{"compound": "EuPdSbO₆", "space_group": "P3̄1c", "method": "r2SCAN", "N_V (300 K) [cm^-3]": 2.1e+20, "energy offset ΔE to the next same-spin valence band [eV]": 0.00, "separation of the valence-band edges of the two spin channels [eV]": 0.18}
{"compound": "WO3", "space_group": "P63cm", "method": "r2SCAN", "formation enthalpy [eV/atom]": -2.30, "observed": "WO3 (monoclinic, P21/c): formation enthalpy = -842.7 kJ/mol (298 K)"}
{"compound": "Rb2PdWS4", "space_group": "Fddd", "method": "r2SCAN+rVV10", "electron effective mass along b [mₑ]": 1.6, "effective electron mass in the a direction [mₑ]": 2.5, "effective mass of electrons along the crystallographic c axis [mₑ]": 3.5}
{"compound": "Cu2Au8Ga", "space_group": "C2/m", "method": "r2SCAN", "partial DOS of Cu 3d states at E_F per eV and Cu atom": 0.11, "partial DOS of Au 5d states at E_F per eV and Au atom": 0.079, "partial DOS of Ga 4s states at E_F per eV and Ga atom": 0.15, "partial DOS of Ga 4p states at E_F per eV and Ga atom": 0.39}
{"compound": "Ba₂NiCuIn₆", "space_group": "R3̄m", "method": "r2SCAN", "worst-axis ρ_0λ [×10⁻¹⁶ Ω m²]": 32.1}
{"compound": "Y₄AgZn", "space_group": "P4/mmm", "method": "r2SCAN", "G-modulus [GPa]": 33.3, "Young's modulus [GPa]": 82.9, "Poisson ratio": 0.25, "calculated density [g/cm^3]": 5.47, "B [GPa]": 54.4, "universal anisotropic index": 0.22}
{"compound": "In2P2O7", "space_group": "P21/c", "method": "r2SCAN", "effective mass of electrons in the [101] direction [mₑ]": 1.1, "effective electron mass at 9° to the [101̄] direction [mₑ]": 1.1, "electron effective mass along b [mₑ]": 1.6}
{"compound": "BaY₂In₃", "space_group": "P4/mmm", "method": "r2SCAN", "Y–In nearest-neighbor distance [angstrom]": 3.24, "Ba–In nearest-neighbor distance [angstrom]": 3.68}